Calculated properties

compound & symmetry & system & method & remark & result \\
\hline
hydroxylated anatase TiO2(001) slab with 4.7 terminally bound OH per nm² of surface & - & F atom (bonded to Si, and to Ti of the surface; one of 2 alike) of intact adsorbed SiF4, 0.78 nm⁻² coverage & PBEsol ΔSCF on r2SCAN+rVV10 geometries & not checked against measurements; the real surface's full reconstruction is left out & F 1s binding energy shift relative to F bonded to Si in gas-phase SiF4 -2.97 eV \\
gaseous Hf(iPr)(NMe2)3⁻ & - & doublet, anion of: tris(dimethylamido)(isopropyl)hafnium & ωB97X-D3(BJ) & the ion is at best metastable & Hirshfeld charge on Hf 0.51 e; net charge on the isopropyl ligand from Hirshfeld population analysis -0.37 e; min. Hirshfeld charge, single NMe2 ligand -0.39 e; highest Hirshfeld charge on an NMe2 ligand -0.35 e; unpaired spin population on hafnium from Hirshfeld analysis 0.67; Hirshfeld-partitioned spin on the 2-propyl ligand 0.05 \\
amorphous indium gallium zinc oxide with an atomic ratio of In:Ga:Zn = 2:1:2 & - & Zn atom (bonded to 4 O at 1.95 to 2.12 Å), pristine, quenched model 5 & HSE06 on r2SCAN geometries & such values missed their lab check; a learned potential made the glass & electric quadrupole interaction constant C_Q(⁶⁷Zn) 19.9 MHz \\
ordered Hf0.5Zr0.5O2 & Pc & defect pair of a gallium-on-hafnium substitution and an yttrium-on-zirconium substitution, alloy with ordered site occupancies, energetically preferred defect structure taken separately for each charge & hybrid DFT (HSE06) & the pair may not be bound; not checked against measurements & E_f(strained) − E_f(unstrained) for q = -2 at EF = E_VBM, hydrostatic ΔV/V0 = -1.5% 137 meV; E_f(strained) − E_f(unstrained) for q = -2 at EF = E_VBM, hydrostatic ΔV/V0 = +1.5% -137 meV; formation enthalpy change of the defect in charge state -2 with -2% equibiaxial strain in the (001) plane, Fermi energy at the valence-band edge 122 meV; formation enthalpy change of the defect in charge state -2 with +2% equibiaxial strain in the (001) plane, Fermi energy at the valence-band edge -253 meV; ΔE^f (q = -2, EF = Ev, σ ∥ [100], ε = -1%) 0 meV; ΔE^f (q = -2, EF = Ev, σ ∥ [100], ε = +1%) -13 meV \\
amorphous indium gallium zinc oxide with an atomic ratio of In:Ga:Zn = 5:1:6 & - & In atom (bonded to 4 O at 2.02 to 2.15 Å), pristine, quenched model 7 & HSE06 on r2SCAN geometries & such values missed their lab check, which had only other elements; a learned potential made the glass & nuclear quadrupole interaction constant C_Q(¹¹⁵In) 288 MHz \\
the reaction CH2OH* → CHOH* + H* on Al/Cu-terminated θ-CuAl2(101) & - & - & r2SCAN+rVV10//rev-vdW-DF2 & not checked against measurements & ΔE of reaction with adsorbates at infinite separation 0.48 eV \\
reaction chd* → cyclo[CH2CHCHCHCHCH]* + H* on Ru(0001) precovered with 1.9 chd per nm² & - & 1.59 nm² cell, chd: 1,3-cyclohexadiene & harmonic transition-state theory on r2SCAN+rVV10//rev-vdW-DF2 & the same calculation in rev-vdW-DF2 missed its lab check on clean surfaces' barriers; any barrier to entering the layer is left out; may be too fast, as any rise to the separated fragments isn't counted & log₁₀ of the reaction probability per gas-surface collision at 300 °C, without blocking by the layer 0.0 \\
Al1 Sc1 & Pm-3m & Mo impurity, rich limits from the elemental reference phases or the onset of spontaneous vacancy formation, neglecting secondary compound phases & DFT (r2SCAN) & this method missed its lab check; this route is in doubt & Q (V_Sc mechanism, equilibrium, Sc-rich, from the most stable site) 5.31 eV; Q (V_Al mechanism, equilibrium, Sc-rich, from the most stable site) 3.52 eV; Q (V_Sc mechanism, equilibrium, Al-rich, from the most stable site) 2.35 eV; Q (V_Al mechanism, equilibrium, Al-rich, from the most stable site) 4.51 eV \\
gas-phase EI fragmentation HfCl3(NCO) + e⁻ → [HfCl2(NCO)]⁺ + Cl + 2e⁻ & - & - & CCSD(T)//ωB97X-D3(BJ) & not checked against measurements & reaction threshold energy from thermochemistry at 0 K 12.82 eV \\
three-step RhCp(CO)2/O2/H2 thermal ALD process for Rh on Rh(100) & - & doses: 10 Pa for 2 s then 100 Pa for 10 s then 100 Pa for 10 s, with 5 s purges & a mean-field microkinetic model on RPBE//rev-vdW-DF2 (worse than guessing on published processes) & this model missed its lab check; the precursor already loosens a ligand as it lands; the model has no sink for the precursor's carbon, so any that stays limits growth; saturation is unsure, as dense layers rebuild the surface; self-limited growth & net Rh gain per ALD cycle at a substrate temperature of 200 °C 3.5 atoms/nm²; net Rh gain per ALD cycle at a substrate temperature of 300 °C 2.8 atoms/nm² \\
gallium zinc oxide (amorphous, 1 Ga per 1 Zn) & - & O atom (neighbours Ga at 1.85 Å (which has 4 O), Zn at 1.93 Å (4 O), Zn at 2.09 Å (3 O), Zn at 2.13 Å (3 O); 3.22 Å from the defect) at an O vacancy (charge 0; the missing O was bonded to 1 Ga and 3 Zn; nearest metals Zn at 1.5 Å, Zn at 1.6 Å, Zn at 1.9 Å, Ga at 1.9 Å and Zn at 3.7 Å) & LAK on r2SCAN geometries & such values missed their lab check; a learned potential made the glass & ¹⁷O C_Q 1.92 MHz; ηQ 0.81 \\
gaseous Zn(SiMe3) & - & name: (trimethylsilyl)zinc & binary-encounter-Bethe (BEB) theory on G0W0 levels//ωB97X-D3(BJ) & not checked against measurements & peak position of the electron-impact ionization cross section 66 eV \\
Hf1 O4 Si1 & I4_1/amd & defect pair of a fluorine-on-oxygen substitution and a vacant oxygen site, charge state -1, Cs symmetry & PBEsol at r2SCAN's lattice & - & minimum F-Hf bond distance at the defect site 2.072 Å \\
rutile GeO2 & P4_2/mnm & scandium-on-germanium substitution, charge 0, spin 1/2, about Cs symmetry, nucleus: O with 2 Ge at 1.82 to 1.84 Å and 1 Sc at 2.02 Å, 2.86 Å from the atom with the most spin, mean of 2 alike & hybrid DFT (HSE06) & - & Fermi contact hyperfine coupling a_iso of ¹⁷O -3.06 MHz; uniaxial hyperfine constant b of the oxygen-17 nucleus (A∥ = a + 2b) -3.43 MHz; spin-up minus spin-down electron count in the atom's Voronoi cell 0.017 electrons; PAW-sphere s spin population of the atom 0.001 electrons; site-projected net spin of p character (PAW sphere) 0.016 electrons \\
gas-phase dissociative electron attachment e⁻ + Se(NH2)(NEt2) → Se(NH2)⁻ + NEt2 & - & - & B2GP-PLYP-D3(BJ)//ωB97X-D3(BJ) & not checked against measurements & reaction threshold energy from thermochemistry at 0 K 0.62 eV \\
a bilayer of WSSe (S-W-Se from the bottom) on WSSe (Se-W-S from the bottom) sliding from AbA BcB to AbA CaC stacking & - & at +2% biaxial strain, sites lettered from the bottom, anions in capitals & optB86b-vdW & not checked against measurements & unit-cell parameter frozen at the single-layer value for the imposed strain 3.296 Å; change in the electrostatic potential step (top vacuum minus bottom vacuum) 148.3 mV; switchable 2D polarisation (half the magnitude of the change in vertical dipole per unit area) 0.656 pC/m; C11 (2D, monolayer) 118.7 N/m; C12 (2D, monolayer) 23.5 N/m \\
bare RuAl(110) & - & C atom (bonded to H, 2 C and Pt, and to Al of the surface) of intact adsorbed Pt(MeCp)Me3, coverage 1.00 per nm² & PBEsol ΔSCF on r2SCAN+rVV10 geometries & not checked against measurements; partly dissociated, with a bond stretched by over 18%; at best metastable, as a reacted form is lower & core-level C 1s binding-energy shift (relative to C bonded to H, 2 C and Pt in gaseous Pt(MeCp)Me3, 1.42, 1.43 and 2.33 Å from its heavy neighbours, after adding the adsorbate-free surface's work function) -1.48 eV \\
the gas-phase protolysis Si(CH3)(N(CH3)2)(NH2)2 + NH3 → Si(N(CH3)2)(NH2)3 + CH4 & - & - & CCSD(T)//ωB97X-D3(BJ) & - & molar reaction enthalpy ΔrH at T = 298 K -71.0 kJ/mol \\
diamond cubic Si & Fd-3m & Te on Si's site next to a vacancy of Si, charge 0, spin 1, about C3v symmetry, nucleus: Si with 4 Si at 2.35 to 2.37 Å, 2.37 Å from the atom with the most spin, mean of 6 alike & DD-PBE0 on HSE06 geometries & the ground state is unsure; the isotropic part lacks core polarization & isotropic hyperfine constant a(²⁹Si) -9.46 MHz; b(²⁹Si) (A∥ = a + 2b) -2.32 MHz \\
As1 Ga1 & - & defect pair of a sulfur-on-arsenic substitution and a vacant gallium site, charge 0, spin 1, about Cs symmetry, nucleus: Ga with 4 As at 2.46 to 2.48 Å, 4.5 Å from the atom with the most spin, mean of 2 alike & DD-PBE0 on HSE06 geometries & the ground state is unsure & spin-up minus spin-down electron count in the atom's Voronoi cell 0.033 electrons \\
cubic SrTiO3 (Pm-3m) doped with Y on 12.5% of the Sr sites (2.1×10²¹ cm⁻³) & - & periodic array of neutral dopants, at the undoped r2SCAN lattice, site symmetry m-3m & DFT (r2SCAN) & not checked against measurements; forms that distort the whole host were lower & mean Y nearest-neighbour bond length 2.682 Å; Y off-center displacement 0.00 Å; average nearest-neighbor distance of the replaced atom in the undoped crystal 2.762 Å \\
IrCl(CO)3 adsorbed on the mixed aluminum/iridium-terminated (110) face of IrAl already covered with 3.9 C2H5 species per square nanometer & - & lateral cell area: 1.02 nm² & rev-vdW-DF2 & - & q_ads (Bader) -1.34 e; adsorption-induced work function change 0.71 eV; largest harmonic frequency of the adsorbed species 1993 cm⁻¹ \\
reduced-density amorphous InGaZnO4 (ρ = 4.75 g cm⁻³) & - & O atom (neighbours Ga at 1.86 Å (which has 4 O), Ga at 1.87 Å (4 O), In at 2.17 Å (5 O); 2.55 Å from the defect) at an O vacancy (charge +2; the missing O was bonded to 3 In and 1 Ga; nearest metals In at 2.0 Å, In at 2.2 Å, Ga at 2.4 Å, In at 2.8 Å and Zn at 3.6 Å) & r2SCAN with a full core hole & such values missed their lab check; a learned potential made the glass; includes a lasting rearrangement of the glass & oxygen K-edge absorption threshold shift ΔE relative to the same atom in the absence of the defect -0.48 eV; shift of the intensity-weighted mean energy of the O K-edge absorption vs. the same atom with the defect absent -0.57 eV \\
initially bare Pd(100), after adsorbing 9.9 Cl per nm² & - & 1.21 nm² cell & RPBE//r2SCAN+rVV10 & its electronic state is in doubt; r2SCAN+rVV10 missed its lab check on level shifts; r2SCAN+rVV10's magnetism here may be an artefact & work function 5.91 eV; work function change relative to the unmodified surface 1.00 eV \\
4H-SiC & - & defect pair of a vacant silicon site and fluorine at an interstitial site, at the h site of Si, total magnetic moment 1 μ_B for q = 0 and 2 μ_B for q = -1 & HISS & the spin is unsure; may be a broken-symmetry spin state; such values missed their lab check & vertical luminescence energy for conduction-band electron capture, initial defect charge 0 0.95 eV; vertical optical transition energy for electron ionization at q = -1 1.88 eV; vertical emission energy for radiative hole capture at charge state -1 1.80 eV; vertical optical transition energy for hole ionization at q = 0 2.73 eV \\
single O2 molecule on free-standing 1H-MoS2 monolayer with a nearest top-bottom pair of S vacancies & - & - & rev-vdW-DF2 on r2SCAN+rVV10 geometries & r2SCAN+rVV10 missed its lab check on the few such cases measured; one such state, which may not be the lowest & E(dissociated, chemisorbed) − E(free gas + sheet) -8.51 eV \\
decomposition of surface-bound HCOOH to surface-bound COOH and H on Mo(110) with 6.2 coadsorbed O atoms per nm² & - & lateral cell area: 1.12 nm² & rev-vdW-DF2 & not checked against measurements & ΔE of reaction with adsorbates at infinite separation -0.39 eV \\
acid hydrolysis of the Mo–O bond in the MoO3 cluster model MoO2(OH)-OMoO2OH by aqueous H3O⁺ & - & hydrolysis reaction, 4 additional explicit waters, etchant concentration 1 mol/L & LC-ωPBE-D3(BJ)/SMD//B3LYP-D4 & this method missed its lab check; includes the metal's uptake of water; the metal may hold too few waters; forms with a further bridge, which can be much lower, were left out & free energy of the pre-reaction complex with respect to the isolated reactants at 25 °C 16.4 kJ/mol; Gibbs free energy of activation for Mo–O bond cleavage at 25 °C relative to the separated reactants 48.2 kJ/mol; ΔG(separated reactants → product complex) at 25 °C 26.9 kJ/mol \\
one V atom on free-standing monolayer 1T-ZrS2 with two S vacancies, one in each face and as close as they can be & - & at the transition state for passing through & r2SCAN+rVV10 & - & perpendicular distance from the mid-plane of the sheet 0.26 Å; q_Bader(V) 0.80 e; minimum V–S distance 2.40 Å; minimum V–Zr distance 2.88 Å; E_def(sheet) 1.65 eV \\
rhombohedral LaAlO3 & R-3c & carbon at an interstitial site & G0W0@r2SCAN + r2SCAN relaxation energies & r2SCAN misplaces the host's 4f levels; a lower state may be missing; the host's gap may be too narrow; not converged with the cell's size; not checked against measurements & (−2/−1) defect level above the top of the valence band 4.29 eV \\
α-cristobalite SiO2(101) with 4.9 single silanols per nm² & - & F atom (in CH3F4W; bonded to W; accepting an H bond from O; one of 4 alike) of the adsorbed product of the step O-WF5* + AlMe3 → O-WMeF4* + AlMe2F (earlier: WF6 binds at O-H and loses F as HF), coverage 0.61 per nm² & r2SCAN+rVV10 & the product may have lower forms & d_F-W 1.90 Å; d(H···A) of the H-bond accepted from O 1.99 Å; height above the topmost non-hydrogen atom of the adsorbate-free surface 1.9 Å \\
indium gallium oxide (amorphous, 1 In per 5 Ga) & - & O atom (neighbours Ga at 1.83 Å (which has 4 O), Ga at 1.95 Å (5 O), In at 2.07 Å (4 O); 2.74 Å from the defect) at an O vacancy (charge +2; the missing O was bonded to 1 In and 2 Ga; nearest metals Ga at 2.2 Å, Ga at 2.4 Å, Ga at 2.8 Å, Ga at 2.8 Å and In at 2.9 Å) & DFT (r2SCAN) & such values missed their lab check; a learned potential made the glass & ¹⁷O C_Q 5.94 MHz; ηQ 0.45 \\